Compound & Symmetry & Case & Functional & Remark & Result \\
\hline
vitreous La2Si2O7 & - & one Kr atom, one amorphous cell, at the diffusion path's bottleneck, nearest atom 1.98 Å from its center in the gas-free matrix, minimum penetrant–matrix distance Kr–O 2.78 Å & r²SCAN+rVV10 & not checked against measurements; a learned potential made the glass; bonds of the glass change; the gas only turns or shifts at the saddle; a lower path may be missing; counted from a lower form of the glass & diffusion activation energy E_D (maximum along the most favourable pathway through the glass, measured from the most stable site) 3.03 eV \\
SiH3N(CH3)2(ads) → N(CH3)2(ads) + SiH3(ads) on Mo/Si-terminated t-MoSi2(110) & - & - & harmonic transition-state theory on RPBE//rev-vdW-DF2 & - & log10 k_f(200 °C) in s⁻¹ 4.4; log10 k_f(300 °C) in s⁻¹ 5.8; log10 k_f(400 °C) in s⁻¹ 6.8; log10 of the reverse rate constant in s⁻¹ at 300 °C, per site at unit coverages 5.1; log10 of the reactive sticking probability at 300 °C -7.9 \\
amorphous mixed oxide of indium, gallium and zinc in the atomic proportions 3:1:1 & - & 12 O atoms (those within 4 Å of the defect) at an O vacancy (charge 0; the missing O was bonded to 3 In and 1 Zn; nearest metals In at 2.0 Å, In at 2.1 Å, Zn at 2.5 Å, In at 2.7 Å and Zn at 2.9 Å) & r2SCAN & not checked against measurements; a learned potential made the glass; it may ionize in a larger cell & initial-state contribution to the mean oxygen 1s binding-energy shift from the same atoms in the absence of the defect 0.00 eV \\
ZnO & - & point defect Ru_Zn, total magnetic moment 5 μB for q = +1 and 4 μB for q = 0 & r2SCAN & one charge would lose its carrier to a band; such values missed their lab check & E_rel (q = +1, from the q = 0 geometry) 0.85 eV; Huang–Rhys factor for lattice relaxation after the charge-state change 0 → +1, evaluated in charge state +1 37; ħω_eff, charge state q = +1, along the +1/0 configuration coordinate 19 meV; ħω_eff, charge state q = 0, along the +1/0 configuration coordinate 18 meV; PL FWHM (0 K, hole capture, initial charge 0) 0.37 eV \\
gaseous AlMe2(OiPr) & - & name: isopropoxodimethylaluminium (DMAI) & G0W0@ωB97X-D3(BJ)//ωB97X-D3(BJ) & not checked against measurements & ionisation energy of occupied level 8, counted from the highest, degenerate levels grouped 13.8 eV; ionisation energy of occupied level 9, counted from the highest, degenerate levels grouped 14.0 eV; ionisation energy of occupied level 10, counted from the highest, degenerate levels grouped 14.7 eV; ionisation energy of occupied level 11, counted from the highest, degenerate levels grouped 15.3 eV; ionisation energy of occupied level 12, counted from the highest, degenerate levels grouped 16.7 eV; ionisation energy of occupied level 13, counted from the highest, degenerate levels grouped 19.2 eV \\
4H-SiC & - & B_C–Mg_Si complex, h site of Si, k site of C, net magnetization 2 μB in the +1 charge state and 1 μB in the 0 charge state, +1 charge state in a metastable structure & DD-r²SCAN & one charge is never the lowest (negative U) & trap level E_t − E_v (+/0) 0.40 eV; trap depth E_c − E_t (+/0) 3.10 eV \\
diffusion of the interstitial C along the coincidence interface of Si-terminated NiSi2(111) with Ta-terminated WC-type TaN(0001) & - & 7:12 coincidence cell, rotation angle 10.9°, TaN strained by -1% and -1% & r2SCAN & this method missed its lab check; an idealized interface & E_seg relative to the same defect in bulk NiSi2 (negative = bound) -2.72 eV \\
zinc-blende GaAs & F-43m & S on As's site next to a vacancy of Ga, charge -1, spin 1/2, about Cs symmetry & HSE06 & - & total spin-up minus spin-down population of the As atoms 0.85 electrons; total spin-up minus spin-down population of the Ga atoms 0.15 electrons; total spin-up minus spin-down population of the S atoms 0.00 electrons \\
amorphous indium zinc oxide with an atomic In:Zn ratio of 5:1 & - & O atom (bonded to 4 In; 2.88 Å from the defect) at an O vacancy holding two H (charge 0; as two H on metals; the missing O was bonded to 3 In; nearest metals In at 2.0 Å, In at 2.1 Å, In at 2.2 Å, In at 3.3 Å and Zn at 3.3 Å) & HSE06 on r²SCAN geometries & such values missed their lab check; a learned potential made the glass & ¹⁷O C_Q -3.37 MHz \\
CH3O_ad on the iridium (211) facet already bearing Cp ligands at a surface density of 1.6 nm⁻² & - & supercell area of 1.82 nm² & optB88-vdW//rev-vdW-DF2 & the same calculation in rev-vdW-DF2 missed its lab check on clean surfaces & energy of formation from CH4(g), H2O(g) and H2(g) 0.30 eV \\
single Ag atom on free-standing graphene with a divacancy whose rim is decorated with one H on each of its 4 atoms & - & at the first-order saddle point of the penetration path & r²SCAN+rVV10 & - & minimum Ag–H distance 2.07 Å \\
amorphous HfO2 on amorphous Al2O3 & - & O atom (bonded to 4 Hf at 2.13 to 2.30 Å; 3.4 Å from the defect's centre; 1.4 Å into the amorphous HfO2 from the interface) at interstitial H (charge +1; 1.9 Å into the amorphous HfO2 from the interface) in a stack & PBEsol ΔSCF on HSE06 geometries & atoms' shifts narrowly missed their lab check; one small model of the interface; includes a wider rearrangement of the stack & change in the same atom's O 1s binding energy on introducing the defect 0.36 eV; initial-state contribution to the O 1s core-level shift relative to the same atom without the defect 0.50 eV; screening part of the defect-induced O 1s core-level shift (same atom, with vs. without the defect) -0.14 eV \\
process S(O)2(OH)(OOH) + GeH2(SiH3)2 → H2SO4 + GeH(OH)(SiH3)2 in the aqueous phase & - & purely implicit solvation in pure water, undissociated molecules at 1 M & r²SCAN-D4/SMD//B3LYP-D4 & checked against only a few measurements & ΔG_rxn at 25 °C -357.2 kJ/mol \\
*HCOOH → *HCOO + *H on N(CH3)2*-precovered Mo(110), 4.5 N(CH3)2* nm⁻² & - & supercell area of 1.12 nm² & harmonic transition-state theory on r²SCAN+rVV10//rev-vdW-DF2 & the same calculation in rev-vdW-DF2 missed its lab check on clean surfaces' barriers; the layer rearranges into a higher form than its reference, and a lower one may exist; the barrier may be too high, as the path starts above the reactants' lowest state & log10 k_f(200 °C) in s⁻¹ 9.2; log10 k_f(300 °C) in s⁻¹ 9.9; log10 k_f(400 °C) in s⁻¹ 10.5 \\
Si0.75Ge0.25(001)/SiO2 heterostructure with the Si0.75Ge0.25 epitaxially strained to Si & - & Ge atom (bonded to 3 Si at 2.34 to 2.38 Å and 1 Ge at 2.42 Å; 2.4 Å from the defect's centre; 4.8 Å into the Si0.75Ge0.25 from the interface) at a Si vacancy (charge -1; spin moment 1 μB; 3.4 Å into the Si0.75Ge0.25 from the interface) in a stack & HSE06 & one small model of the interface; the alloy is an ordered stand-in; atoms move off their sites; a bond of the stack has broken; the defect has rebonded away from its first site & IAO partial charge on Ge in the ground state -0.08 e \\
amorphous In-Ga oxide (In:Ga = 1:5) & - & O atom (bonded to 1 In and 2 Ga; 3.57 Å from the defect) at an O vacancy holding one H (charge +1; as H on metal; the missing O was bonded to 1 In and 2 Ga; nearest metals Ga at 1.7 Å, In at 2.2 Å, Ga at 2.8 Å, Ga at 3.0 Å and Ga at 3.3 Å) & r2SCAN & such values missed their lab check; a learned potential made the glass; includes a lasting rearrangement of the glass & ¹⁷O C_Q 5.56 MHz; electric field gradient asymmetry parameter 0.31 \\